DFT results

At the ωB97X-D3(BJ) level, the transition state of the gas-phase reaction MoOCl4 + Si(OH)(OSiH3)3 → MoO(OSi(OSiH3)3)Cl3 + HCl (singlet path; second reactant: a molecular model of a lone silanol; surface modeled: silica) shows a H-Cl distance (forming bond) of 1.54 angstrom and a H–Cl Mayer bond order (forming bond) of 0.54.
At the ωB97X-D3(BJ) level, the transition state for the gas-phase reaction of WCl5 with Si(OH)(CH3)(OSiH3)2 to give W(OSi(CH3)(OSiH3)2)Cl4 and HCl (doublet path; second reactant: a molecular model of a silanol beside a methyl; surface modeled: a low-k organosilicate) shows a H-Cl distance (forming bond) of 1.49 angstrom and a H–Cl Mayer bond order (forming bond) of 0.60.
According to ωB97X-D3(BJ), the reactant complex of the gas-phase protolysis Co(tmeda)Cl2 + HCOOH → Co(tmeda)(HCOO)Cl + HCl (quartet; tmeda: tetramethylethylenediamine) has a separation of the hydrogen and chlorine atoms between which the reaction forms a bond of 2.05 angstrom and a H-Cl Mayer bond order (bond formed by the reaction) of 0.15.
According to ωB97X-D3(BJ), the activated complex in the gas-phase protolytic reaction WCl6 + (CH3)2NNH2 → W(CH3N(CH3)NH)Cl5 + HCl (S = 0 pathway) has a H-Cl distance (forming bond) of 1.87 angstrom and a H–Cl Mayer bond order (forming bond) of 0.26.
According to ωB97X-D3(BJ), the pre-reaction complex of the gas-phase protolysis ZrCl4 + CH3OH → Zr(CH3O)Cl3 + HCl (calculated as a singlet) has a separation of the hydrogen and chlorine atoms between which the reaction forms a bond of 2.66 angstrom and a H-Cl Mayer bond order (bond formed by the reaction) of 0.00.
According to ωB97X-D3(BJ), the gas-phase reaction HCl + Si(NH2)4 → NH3 + SiCl(NH2)3 (second reactant: a molecular model of an amino group; surface modeled: silicon nitride) has a length of the reacting H–Cl bond in the first reactant of 1.28 angstrom, a H-Cl Mayer BO (reacting bond, reactant 1) of 0.99, a R_Si–N (reacting bond in reactant 2) of 1.72 angstrom, a Mayer's bond order for the reacting silicon-nitrogen bond in the second-listed reactant of 1.18 and a Hirshfeld charge on Si in the second reactant of 0.46 e.
According to ωB97X-D3(BJ), the addition channel of the gas-phase MoOF4 + HCl reaction leading to Mo(OH)ClF4 has a r(H···Cl) in the product (cleaved bond) of 2.84 angstrom, a H–Cl Mayer bond order in the product (broken bond) of 0.00, a new Mo–Cl bond length in the product of 2.30 angstrom, a Mayer bond order between the newly bonded Mo and Cl atoms in the product of 1.09, a new H–O bond length in the product of 0.97 angstrom and a Mayer bond order between the newly bonded H and O atoms in the product of 0.93.
According to ωB97X-D3(BJ), the transition state of the gas-phase reaction HCl + SiH(OSiH3)3 → H2 + SiCl(OSiH3)3 (singlet path; second reactant: a molecular model of a hydride; surface modeled: silica) has a distance between the H and Cl atoms of the bond being broken of 1.80 angstrom, a Mayer bond order of the scissile hydrogen–chlorine bond of 0.21, a distance between the Si and H atoms of the bond being broken of 1.73 angstrom, a Mayer bond order of the scissile silicon–hydrogen bond of 0.37, a forming H-H bond distance of 0.86 angstrom and a Mayer bond index of the incipient H–H bond of 0.53.
According to ωB97X-D3(BJ), the transition state of the gas-phase protolysis BCl3 + (CH3)2NNH2 → BCl2NHN(CH3)2 + HCl (singlet path) has a H-Cl distance (forming bond) of 1.64 angstrom and a H–Cl Mayer bond order (forming bond) of 0.50.
At the ωB97X-D3(BJ) level, the gas-phase reaction HCl + cyclo[NHSiH2NHSiH2] → NH2SiH2NHSiH2Cl (second reactant: a molecular model of a silazane ring of two Si; surface modeled: silicon nitride) shows a r(H···Cl) in the product (cleaved bond) of 3.06 angstrom, a H–Cl Mayer bond order in the product (broken bond) of 0.00, a new H–N bond length in the product of 1.01 angstrom, a Mayer bond order between the newly bonded H and N atoms in the product of 0.95, a new Si–Cl bond length in the product of 2.07 angstrom and a Mayer bond order between the newly bonded Si and Cl atoms in the product of 1.09.
At the ωB97X-D3(BJ) level, the transition structure for gas-phase silyl-group transfer between SiCl4 and SiH2Cl2 to form SiHCl2SiCl3 and HCl (S = 0 pathway) shows a H-Cl distance (forming bond) of 1.64 angstrom and a H–Cl Mayer bond order (forming bond) of 0.33.
According to ωB97X-D3(BJ), the gas-phase TS for protolytic formation of Nb(CH3O)Cl4 from NbCl5 and CH3OH with release of HCl (S = 0 pathway) has a H-Cl distance (forming bond) of 1.44 angstrom and a H–Cl Mayer bond order (forming bond) of 0.66.
At the ωB97X-D3(BJ) level, the transition state of the gas-phase silylation IrCl(CO)3 + SiH4 → Ir(SiH3)(CO)3 + HCl (singlet path, step 1 of 2) shows a separation of the hydrogen and chlorine atoms between which the reaction forms a bond of 2.76 angstrom and a H-Cl Mayer bond order (bond formed by the reaction) of 0.00.
According to ωB97X-D3(BJ), the transition structure for the gas-phase addition of HCl to the OSiH2OSiH2OSiH2 ring to form HOSiH2OSiH2OSiH2Cl (singlet path; second reactant: a molecular model of a siloxane ring of three Si; surface modeled: silica) has a distance between the H and Cl atoms of the bond being broken of 1.83 angstrom, a Mayer bond order of the scissile hydrogen–chlorine bond of 0.30, a distance between the Si and O atoms of the bond being broken of 1.80 angstrom, a Mayer bond order of the scissile silicon–oxygen bond of 0.72, a H-O distance (forming bond) of 1.03 angstrom and a H–O Mayer bond order (forming bond) of 0.70.
According to ωB97X-D3(BJ), the gas-phase reaction HCl + SiH(NH2)3 → H2 + SiCl(NH2)3 (second reactant: a molecular model of a hydride on nitride; surface modeled: silicon nitride) has a length of the reacting H–Cl bond in the first reactant of 1.28 angstrom, a H-Cl Mayer BO (reacting bond, reactant 1) of 0.99, a R_Si–H (reacting bond in reactant 2) of 1.49 angstrom, a Mayer's bond order for the reacting silicon-hydrogen bond in the second-listed reactant of 0.95 and a Hirshfeld charge on Si in the second reactant of 0.42 e.
According to ωB97X-D3(BJ), the reactant complex (RC) of HfCl4(g) + SiF(OH)(OSiH3)2(g) → Hf(OSiF(OSiH3)2)Cl3(g) + HCl(g) (singlet; second reactant: a molecular model of a silanol beside a fluoride; surface modeled: silica) has a separation of the hydrogen and chlorine atoms between which the reaction forms a bond of 2.62 angstrom and a H-Cl Mayer bond order (bond formed by the reaction) of 0.03.
According to ωB97X-D3(BJ), the pre-reaction complex of the gas-phase protolysis NiCl2 + N2H4 → Ni(NH2NH)Cl + HCl (triplet state) has a separation of the hydrogen and chlorine atoms between which the reaction forms a bond of 2.54 angstrom and a H-Cl Mayer bond order (bond formed by the reaction) of 0.06.
At the ωB97X-D3(BJ) level, the pre-reactive complex in the gas-phase reaction of MoOCl4 with SiH(OSiH3)3 to form MoO(Si(OSiH3)3)Cl3 and HCl (singlet; second reactant: a molecular model of a hydride; surface modeled: silica) shows a separation of the hydrogen and chlorine atoms between which the reaction forms a bond of 2.87 angstrom and a H-Cl Mayer bond order (bond formed by the reaction) of 0.00.
At the ωB97X-D3(BJ) level, the transition structure for gas-phase silyl-group transfer between PtCl2(CO)2 and SiH4 to form Pt(SiH3)Cl(CO)2 and HCl (elementary reaction 2 of 2 in the spin-singlet route) shows a separation of the hydrogen and chlorine atoms between which the reaction forms a bond of 1.73 angstrom and a H-Cl Mayer bond order (bond formed by the reaction) of 0.39.
At the ωB97X-D3(BJ) level, the gas-phase reaction HCl + SiH3OSiOSiH3 → SiHCl(OSiH3)2 (second reactant: a molecular model of a twofold Si, which is a silylene; surface modeled: silica) shows a r(H···Cl) in the product (cleaved bond) of 2.90 angstrom, a H–Cl Mayer bond order in the product (broken bond) of 0.00, a new H–Si bond length in the product of 1.47 angstrom, a Mayer bond order between the newly bonded H and Si atoms in the product of 0.97, a new Si–Cl bond length in the product of 2.06 angstrom and a Mayer bond order between the newly bonded Si and Cl atoms in the product of 1.12.
According to ωB97X-D3(BJ), the transition state of the gas-phase silylation RhCl(PF3)2 + SiH4 → Rh(SiH3)(PF3)2 + HCl (singlet path) has a H-Cl distance (forming bond) of 1.48 angstrom and a H–Cl Mayer bond order (forming bond) of 0.53.
At the ωB97X-D3(BJ) level, the gas-phase reaction HCl + cyclo[OSiH2OSiH2OSiH2] → HOSiH2OSiH2OSiH2Cl (second reactant: a molecular model of a siloxane ring of three Si; surface modeled: silica) shows a length of the reacting H–Cl bond in the first reactant of 1.28 angstrom, a H-Cl Mayer BO (reacting bond, reactant 1) of 0.99, a R_Si–O (reacting bond in reactant 2) of 1.64 angstrom, a Mayer's bond order for the reacting silicon-oxygen bond in the second-listed reactant of 1.11 and a partial atomic charge (Hirshfeld) on the reacting silicon of the second reactant of 0.51 e.
At the ωB97X-D3(BJ) level, the pre-reaction complex of the gas-phase protolysis MoCl4 + CH3OH → Mo(CH3O)Cl3 + HCl (triplet state) shows a separation of the hydrogen and chlorine atoms between which the reaction forms a bond of 2.67 angstrom and a H-Cl Mayer bond order (bond formed by the reaction) of 0.00.
According to ωB97X-D3(BJ), the pre-reaction complex of the gas-phase protolysis CuCl + CH3OH → Cu(CH3O) + HCl (calculated as a singlet) has a separation of the hydrogen and chlorine atoms between which the reaction forms a bond of 4.53 angstrom and a H-Cl Mayer bond order (bond formed by the reaction) of 0.00.